Computed values

Calculations on the gas-phase ligand exchange Ru(Me-amd)2(CO)2 + AlH3 → RuH(Me-amd)(CO)2 + AlH2(Me-amd) (Me-amd: N,N'-dimethylacetamidinate) with r2SCAN-D4 on a saddle from the learned potential OrbMol-v2 (remark: not checked against measurements; DFT didn't confirm this saddle) yield a saddle-point electronic energy relative to the reactant asymptote on the singlet PES (step 2 of 2) of -207.7 kJ mol⁻¹.
Calculations on B_{C}-Cl_{C} in 4H-carborundum (4H polytype, charge +2, Cs symmetry, atom: the defect's B, with 4 Si as neighbours) with r2SCAN meta-GGA yield an on-site IFC along the stiffest principal axis (rest of the lattice fixed) of 32.1 eV/Å², an on-site IFC (intermediate axis, other atoms fixed) of 27.4 eV/Å² and an on-site IFC (softest axis, other atoms fixed) of 21.5 eV/Å².